First-principles data

- an isolated pair of neutral Br and Ag atoms, lowest electronic state found, head-on collision, by centre-of-mass energy: scalar-relativistic ωB97M-V (remark: not checked against measurements) distance of closest approach at 1000 eV 0.655 Å, distance of closest approach at 3000 eV 0.467 Å
- free pair of neutral arsenic and molybdenum atoms, lowest state identified, atoms colliding head-on, vs. initial relative kinetic energy: scalar-relativistic ωB97M-V (remark: not checked against measurements) distance of closest approach at 1000 eV 0.621 Å, distance of closest approach at 3000 eV 0.4466 Å
- free pair of neutral zirconium and iodine atoms, lowest state identified, atoms colliding head-on, vs. initial relative kinetic energy: scalar-relativistic LDA (remark: not checked against measurements) distance of closest approach at 1000 eV 0.704 Å, distance of closest approach at 3000 eV 0.501 Å
- an isolated pair of neutral F and Zr atoms, lowest electronic state found, head-on collision, by centre-of-mass energy: scalar-relativistic MP2 (remark: not checked against measurements) distance of closest approach at 1000 eV 0.4495 Å